Computed values

| crystal | symmetry | system | method | electronic density of states near the Fermi level (within about 0.2 eV) [states/eV per atom] |
|---|---|---|---|---|
| Mo2Si3Ge | Amm2 | - | r²SCAN | 0.074 |
| NbRh | P21/m | (110) surface, 9.5 Å film | GAM | 1.027 |